Computed values

[MS0] AuPdCa₂ (010) (No. 11), slab thickness = 8.9 Å: work function Φ = 3.0 eV
[rMS-RPBEl] GaHg₂CsTe₄ (001) (No. 23), slab thickness = 18.9 Å: ionization potential (IP) = 5.3 eV
[PBEsol] Ba2CN2I2 (C2/m) (remark: doubtful): me* = 0.87 m_0
[r²SCAN+D3(BJ)] PtSTe (Pm), Cl substituting for S (site 3 of 4), 1 in 16: lattice parameter a = 6.542 Å, b-axis lattice constant = 3.784 Å, c-axis length = 10.73 Å, ⟨d⟩ from the doped site to its 3 NNs = 2.615 Å, relative change in mean atomic volume = 0.917 %
[PBEsol] SnGe₇SeTe₇ (No. 1), neutral antisite Se on the Ge sublattice (Se_Ge) (site 7 of 7), supercell of 32 atoms: mean outward relaxation of the nearest neighbours around the defect = 0.063 Å, maximum atomic displacement in the host lattice = 0.208 Å
[r²SCAN] Fe₂Ge (10-10) (No. 189), slab thickness = 11.4 Å: average distance from each atom to its closest neighbor = 2.443 Å, geometric slab thickness excluding atomic radii = 10.21 Å, min. internuclear distance = 2.353 Å
[r²SCAN] RhMnLaGe₂ (No. 119), Co-for-Rh substitution (Co_Rh), 1-in-6 replacement (remark: doubtful): electronic DOS in a window of about ±0.4 eV centered on the Fermi energy = 0.490 states/eV per atom, spin polarisation of the electronic states near the Fermi level = 5.63 %, total spin magnetic moment of the cell = 0.912 Bohr magnetons, largest local magnetic moment (spin contribution) = 3.740 Bohr magnetons
[MACE-MPA-0 (machine-learned potential)] HfZrNbVN4 (P1): formation energy = -1.4 eV atom⁻¹
[OFR2] SnTaVS6 (Cm): magnetic moment per atom = 0.2 μ_B/atom
[SOGGA] NaRhS2 (P-3m1): GH = 37.85 GPa, modulus of elasticity (Hill average) = 97.32 GPa, elastic modulus C11 = 155.2 GPa, elastic modulus C12 = 60.00 GPa, elastic modulus C13 = 43.51 GPa, elastic modulus C33 = 98.42 GPa
[HISS] PdLi₂Br₆ (No. 162): theoretical largest gap near EF = 2.301 eV, theoretical energy gap between occupied and unoccupied states = 2.301 eV
[r²SCAN+SOC] AlAuNiZr (10-10) (No. 164), slab thickness = 3.7 Å (remark: doubtful: it includes the strain energy of another functional's geometry): surface formation energy = 2.2 J m⁻²
[PBEsol] Ga₂In₂PAs₃ (No. 115): theoretical energy gap between occupied and unoccupied states = 0.104 eV
[r²SCAN+D3(BJ)] HfTiTe4 (P2/m): V/N = 29 Å3/atom
[BLYP+D3] Cd6S2Se3Te (P31m), neutral Cd vacancy (next to 2 S, 1 Se and 1 Te), 36-atom cell (remark: doubtful: the moment doesn't fit the electron count, so bands are partly filled on this k-mesh): total spin magnetic moment of the cell = 1.242 Bohr magnetons, largest local magnetic moment (spin contribution) = 0.464 Bohr magnetons
[r²SCAN+rVV10] CoBa₂B₂O₆ (100) (No. 12), slab thickness = 12.5 Å (remark: not the ground state; doubtful: it includes the strain energy of another functional's geometry): surface formation energy = 0.9 J m⁻²
[r²SCAN+rVV10] FeRu₃Sc₄ (100) (No. 139), slab thickness = 11.2 Å: work function Φ = 4.1 eV
[PET-OMat-S (machine-learned potential)] NbTaN₂ (No. 189): lowest optical phonon frequency at Γ (imaginary shown as negative) = 157.4 1/cm
[LDA] Ti₃PN (110) (No. 63), slab thickness = 9.1 Å (remark: doubtful: it includes the strain energy of another functional's geometry): surface formation energy = 2.8 J m⁻²
[r²SCAN] Ti4InSnC2 (P-6m2), neutral Sn vacancy, 32-atom cell: electronic DOS in a window of about ±0.4 eV centered on the Fermi energy = 0.462 states/eV per atom
[r²SCAN] AlMnSi (100) (No. 129), slab thickness = 9.5 Å: magnetic moment per atom = 0.8 μ_B/atom
[PET-MAD-S 1.6 (machine-learned potential)] SnGa₃Pt₄Ba₂ (No. 115), neutral Pt vacancy defect (Vac_Pt) (site 1 of 3), 30-site supercell, all Δμ = 0 relative to the elemental phases: energy of formation = 1.1 eV
[rVV10] Si (silicon) (No. 12), (001) surface plane, slab thickness 12.5 Å, H-passivated: electron affinity (EA) = 3.8 eV
[HSE06] Ru2CoAl3 (P4/nmm), (100) surface, 4.1 Å film: magnetic moment per atom = 0.4 μ_B/atom